## TlMgCuS2 [No. 13], at a pressure of 1.5 GPa
DFT-PBEsol results
remark: without LO-TO splitting
highest-frequency Γ mode without LO–TO splitting: 410 cm-1

## Pd2AgZn [No. 123], lattice fixed to that of Au2AgZn
DFT-r2SCAN results
bulk resistivity at room temperature: 3.9 μΩ·cm

## Ti2PdN [No. 160]
PBEsol+DMFT results
largest screened d-shell local moment in the paramagnetic phase: 0.145 μB
highest instantaneous on-site magnetic moment of the d electrons: 1.558 μB
quasiparticle mass enhancement 1/Z: 1.160

## MgRhSb [F-43m]
HISS results
frequency of the lowest Γ-point optical mode (negative values denote imaginary frequencies): 172.8 cm-1

## PbRuTeO6 [P312], at 2.5 GPa
DFT-HSE06 results
frequency of the lowest Γ-point optical mode (negative values denote imaginary frequencies): 76.97 cm-1

## Li4OBrI [No. 107]
DFT-HSE06 results
calculated energy gap: 5.39 eV

## Cu2GaBS4 [No. 82], +4.5% [100] uniaxial strain, lateral dimensions fixed
LC-ωPBE results
frequency of the lowest Γ-point optical mode (negative values denote imaginary frequencies): 84.48 cm-1

## HfNiZn2 [No. 216]
MACE-MPA-0 (machine-learned potential) results
remark: without LO-TO splitting
highest-frequency Γ mode without LO–TO splitting: 188 cm-1